Calculated properties

According to r²SCAN, Y$_2$Pt$_3$NiAl$_2$ (P3m1) has a ρ$_{ab}$ (phonon-limited, 300 K) of 17.41 μΩ·cm, a ρ$_{ph}$(300 K) along c of 32.16 μΩ·cm, an EPC constant λ of 0.341 and an electron MFP at 300 K of 7.630 nm.

At the r²SCAN level, Pt$_2$Pd (I4/mmm) shows a ρ$_{ab}$ (phonon-limited, 300 K) of 10.96 μΩ·cm, a ρ$_{ph}$(300 K) along c of 10.89 μΩ·cm, an EPC constant λ of 0.512 and an electron MFP at 300 K of 5.584 nm.

At the r²SCAN level, Ag2LaPtGa (I4mm) shows a ρ$_{ab}$ (phonon-limited, 300 K) of 23.20 μΩ·cm, a ρ$_{ph}$(300 K) along c of 22.23 μΩ·cm, an EPC constant λ of 0.293 and an electron MFP at 300 K of 9.320 nm.

At the r²SCAN level, Sc$_5$RuAl$_4$ (P4/mmm) shows a ρ$_{ab}$ (phonon-limited, 300 K) of 21.06 μΩ·cm, a ρ$_{ph}$(300 K) along c of 26.45 μΩ·cm, an EPC constant λ of 0.189 and an electron MFP at 300 K of 10.94 nm.

At the r²SCAN level, RuCo$_2$Al$_3$ (P4/mmm) shows a ρ$_{ab}$ (phonon-limited, 300 K) of 6.870 μΩ·cm, a ρ$_{ph}$(300 K) along c of 5.671 μΩ·cm, an EPC constant λ of 0.171 and an electron MFP at 300 K of 32.25 nm.

At the r²SCAN level, ScAg5Si (P4/mmm) (on the lattice of ScPt5Si) shows a ρ$_{ab}$ (phonon-limited, 300 K) of 11.01 μΩ·cm, a ρ$_{ph}$(300 K) along c of 14.74 μΩ·cm, an EPC constant λ of 0.372 and an electron MFP at 300 K of 7.931 nm.

At the GGA-PBEsol level, Pd$_3$Zn (P$\bar{6}$m2) shows a ρ$_{ab}$ (phonon-limited, 300 K) of 5.350 μΩ·cm, a ρ$_{ph}$(300 K) along c of 6.923 μΩ·cm, an EPC constant λ of 0.155 and an electron MFP at 300 K of 18.24 nm.

At the r²SCAN level, Sc$_2$As (P4/nmm) shows a ρ$_{ab}$ (phonon-limited, 300 K) of 30.52 μΩ·cm, a ρ$_{ph}$(300 K) along c of 228.1 μΩ·cm, an EPC constant λ of 0.311 and an electron MFP at 300 K of 4.093 nm.